Computed values

When C4F6 (space group R-3m) (P = 6 GPa) is calculated with HSE06+D3, the a-axis length is 6.990 Å, the unit-cell edge length c is 7.541 Å, the crystallographic density Dx is 2.530 g/cm³, the ⟨dNN⟩ is 1.307 Å, the min. C–1NN distance is 1.185 Å and the longest C bond length in the first coordination shell is 1.444 Å.
We ran r²SCAN on WCoRu3 (space group Cm) (under uniaxial strain of +0.5% in the [001] direction) and found that its a-axis length is 8.442 Å, its lattice parameter b is 3.754 Å, its unit-cell edge length c is 5.989 Å, its crystallographic density Dx is 13.50 g/cm³, its ⟨dNN⟩ is 2.600 Å and its min. W–1NN distance is 2.593 Å.
When CuZn2P2O8 (space group P-1) (-3.6% biaxial strain in the (100) plane) is calculated with HSE06, the a-axis length is 4.973 Å, the lattice parameter b is 5.047 Å, the unit-cell edge length c is 6.292 Å, the crystallographic density Dx is 4.580 g/cm³, the ⟨dNN⟩ is 1.627 Å and the min. O–1NN distance is 1.511 Å.
We ran r²SCAN on YTiPt6 (space group P4/mmm) and found that its a-axis length is 4.014 Å, its unit-cell edge length c is 7.999 Å, its crystallographic density Dx is 16.85 g/cm³ and its ⟨dNN⟩ is 2.766 Å.